Simulation summary

ScSeS (P-1), (110) surface, 11.5 Å film by r²SCAN-L => ionization potential 5.99 eV
LaAt₃ (Cmcm) by PET-MAD-S 1.6+D3(BJ) (machine-learned potential) (remark: without LO-TO splitting) => top optical phonon 127 cm⁻¹
Cu₂GeS₂Te (Imm2), nitrogen-for-sulfur substitution (N_S), substituted fraction x = 1/10 by DFT-HSE06 => calculated widest gap near the Fermi level 0.997 eV, calculated gap between filled and empty levels 0.000 eV
Ti₃In, film with its surfaces parallel to the (001) planes, thickness ≈ 10 Å, indexed as {10-10} in the underlying hexagonal cell, Ga substituted for the outermost In by DFT-HSE06 => density of states within about 0.2 eV of the Fermi level 0.675 states/eV per atom
Ga₃Al₃N₅As (P3m1) by DFT-r2SCAN => density of states within about 0.4 eV of the Fermi level 0.114 states/eV per atom
NbZn2Ga (P4/mmm), neutral Ga-on-Nb antisite, 32-atom cell by DFT-HSE06 => density of states within about 0.4 eV of the Fermi level 0.181 states/eV per atom
MgFe₆P₄ (P-6m2) by PBEsol+SOC => density of states within about 0.4 eV of the Fermi level 1.044 states/eV per atom
hexagonal gallium(III) sulfide by DFT-HSE06 => calculated widest gap near the Fermi level 2.976 eV, calculated gap between filled and empty levels 2.976 eV [measured: Ga2S3 (Cc): band gap = 3.2 eV]
CdHgZn2Te4 (Cm) by DFT-r2SCAN => mean electron mass 0.08 electron masses
BaAuIn₂Ge (I4mm), (100) facet, 9.3-Å-thick slab by optB88-vdW (remark: doubtful: it includes the strain energy of another functional's geometry) => surface energy 0.69 J/m²
sodium nickel oxide (NaNiO₂) (Pmmn), (010) facet, 11.3-Å-thick slab by DFT-HSE06 => calculated band gap 0.00 eV
ScRh₆Ga₅ (Cmmm), (010) facet, 19.2-Å-thick slab by DFT-HSE06 => work function 4.91 eV
VAu3 (P4/nmm), (110) surface, 11.0 Å film by DFT-PBEsol => density of states within about 0.2 eV of the Fermi level 0.735 states/eV per atom
ScIn2N3 (Immm), (010) surface, 9.3 Å film by DFT-PBEsol => calculated smallest direct gap 0.703 eV
HfCo₂Ga (P4/mmm), gold-for-cobalt substitution (Au_Co), substituted fraction x = 1/16 by vdW-DF3-opt2 (remark: doubtful: the average over energy may be far from the value at the Fermi level itself, and can even change the other way) => density of states within about 0.4 eV of the Fermi level 0.771 states/eV per atom
Ti₅Rh₄Pd (P4/mmm) by DFT-HSE06 (remark: doubtful: it includes the strain energy of another functional's geometry) => energy of formation -0.84 eV per atom
WMoIrAg (Pmm2), neutral molybdenum antisite on the tungsten site (Mo_W) (next to 6 Ag, 2 Ir and 4 W), 32-site supercell by BEEF-vdW => density of states within about 0.4 eV of the Fermi level 0.759 states/eV per atom
Pb₃SnSe₄ (Cmmm), bismuth-for-lead substitution (Bi_Pb) (site 2 of 2), 8.33% Bi doping by DFT-HSE06 => calculated gap between filled and empty levels 0.000 eV
Mo₂PtPd₆ (C2/m), (001) facet, 11.6-Å-thick slab by WC (remark: doubtful: it includes the strain energy of another functional's geometry) => surface energy 2.73 J/m²
Pd2Ag2Al (I4/mmm), (110) surface, 8.2 Å film by DFT-HSE06 => work function 4.42 eV
Cs₂Ag₂CrTe₄ (C2/m) by DFT-r2SCAN => energy of formation -0.63 eV per atom
Al₂BP₃ (Cm), tin-for-aluminum substitution (Sn_Al) (site 1 of 4), substituted fraction x = 1/24 by DFT-r2SCAN => calculated widest gap near the Fermi level 1.268 eV, calculated gap between filled and empty levels 0.000 eV
CoPt2Pd2 (I4/mmm) by DFT-HSE06 => density of states within about 0.2 eV of the Fermi level 0.481 states/eV per atom, spin polarisation near the Fermi level -37.51 %, largest spin moment on one atom 2.394 μB
WNi₃Zn₂ (P4/mmm), (110) facet, 3.8-Å-thick slab by HSE12s (remark: doubtful: it includes the strain energy of another functional's geometry) => surface energy 2.02 J/m²
ordered Rb₀.₅Li₀.₅Br (Immm) by DFT-HSE06 => calculated band gap 5.32 eV
Mg₆CrS₈ (Fm-3m), neutral sulfur monovacancy (V_S) (6-fold site), 30-site supercell by DFT-PBEsol => density of states within about 0.4 eV of the Fermi level 0.085 states/eV per atom, spin polarisation near the Fermi level 94.46 %, net spin moment of the cell 6 μB, largest spin moment on one atom 2.752 μB
Pr₂Ni₂ON₃ (Fmmm) by DFT-PBEsol => volume 11.5 Å³ per atom
TaMoSiC₃ (P3m1), nitrogen-for-carbon substitution (N_C) (next to 3 Mo and 1 Ta), substituted fraction x = 1/12 by TM (remark: doubtful: it includes the strain energy of another functional's geometry) => substitution energy -1.62 eV
gallium dibromide (GaBr₂), film with its surfaces parallel to the (001) planes, ~10 Å thick, outermost Br replaced by Cl by DFT-HSE06 => calculated band gap 4.17 eV
Hf3ZrO2 (Imma) by DFT-r2SCAN => energy of formation -1.83 eV per atom
In₄SbSe₃ (I4/mmm), (100) facet, 5.9-Å-thick slab by PET-MAD-S 1.6 (machine-learned potential) => surface energy 0.22 J/m²
SrPdAg₄ (F-43m) by r²SCAN+rVV10 => density of states within about 0.4 eV of the Fermi level 0.276 states/eV per atom